First-principles data

1. InAu₂Sb (R-3m, No. 166), (11-20) face, 10.4 Å thick: r²SCAN surface energy 0.66 J/m²
2. Mg2Pb3S3Se2 (R3m), (11-20) surface, 4.0 Å film: PET-OMAD-S (machine-learned potential) surface energy 0.27 J/m²
3. Nb2VSi2 (P4/mbm), (100) surface, 13.0 Å film: rev-vdW-DF2 (remark: doubtful: it includes the strain energy of another functional's geometry) surface energy 2.78 J/m²
4. NbW (Fd-3m, No. 227), (111) face, 11.1 Å thick: PBEsol+SOC surface energy 3.23 J/m²
5. Li₂BaSrSb₂ (P-3m1, No. 164), (11-20) face, 12.1 Å thick: HISS (remark: doubtful: it includes the strain energy of another functional's geometry) surface energy 0.63 J/m²
6. ZrMoGe (Pnma, No. 62), (010) face, 7.1 Å thick: GGA-PBEsol surface energy 2.47 J/m²
7. La3ScO6 (Amm2), (010) surface, 14.0 Å film: GGA-PBEsol (remark: doubtful: the cell's symmetry or starting geometry may have kept it from a lower structure) surface energy 1.51 J/m²
8. CsK₂Br₃ (Immm, No. 71), (010) face, 6.9 Å thick: HSE surface energy 0.08 J/m²
9. CaPdAlSi2 (I-4m2), (100) surface, 6.1 Å film: HSE (remark: doubtful: it includes the strain energy of another functional's geometry) surface energy 1.22 J/m²
10. CdAlAsSe (R3m, No. 160), (11-20) face, 4.1 Å thick: PBEsol+D3 (remark: doubtful: it includes the strain energy of another functional's geometry) surface energy 0.65 J/m²
11. MgCdZn₃Te₅ (R3m, No. 160), (11-20) face, 6.6 Å thick: PET-OMat-S+D3(BJ) (machine-learned potential) surface energy 0.43 J/m²
12. Ta₂VO₆ (P-31m, No. 162), (11-20) face, 7.7 Å thick: r²SCAN surface energy 1.54 J/m²
13. Ta4Ru (I4/m), (110) surface, 5.1 Å film: r2SCAN+D3(BJ)-ATM surface energy 3.65 J/m²
14. Ba₂ThAg₂Se₅ (C2/m, No. 12), (010) face, 8.7 Å thick: HSE surface energy 0.56 J/m²
15. monoclinic GeO2 (P21/c), (001) surface, 4.4 Å film: r²SCAN surface energy 1.61 J/m²
16. chromium diarsenide (Cmc2₁, No. 36), (010) face, 5.7 Å thick: MS-B86bl (remark: doubtful: it includes the strain energy of another functional's geometry) surface energy 0.45 J/m²
17. nickel(II) telluride (R3m, No. 160), (11-20) face, 15.5 Å thick: r2SCAN+rVV10+SOC (remark: doubtful: it includes the strain energy of another functional's geometry) surface energy 0.73 J/m²
18. Sr2MgS3 (P-3m1), (10-10) surface, 7.0 Å film: PET-OMat-S (machine-learned potential) surface energy 0.70 J/m²
19. vanadium monosulfide (Pnma, No. 62), (110) face, 8.3 Å thick: TM (remark: doubtful: it includes the strain energy of another functional's geometry) surface energy 1.74 J/m²
20. FrNa2AsS4 (I-42m), (100) surface, 3.6 Å film: HSE surface energy 0.25 J/m²
21. double perovskite barium holmium tantalate, (110) face, 11.9 Å thick: GGA-PBEsol (remark: doubtful: the run may have ended in a false, metastable or unconverged electronic or spin state) surface energy 1.37 J/m²
22. NaAlSi (P4/nmm, No. 129), (100) face, 12.3 Å thick: r²SCAN surface energy 0.68 J/m²
23. rutile-type silica, (100) face, 4.2 Å thick: revTPSS (remark: doubtful: it includes the strain energy of another functional's geometry) surface energy 1.23 J/m² [experiment: SiO2 (phase not stated): mean surface energy = 0.287 J/m²]
24. Sc₃Cu₂ (P4/mmm, No. 123), (110) face, 9.1 Å thick: GGA-PBEsol surface energy 1.34 J/m²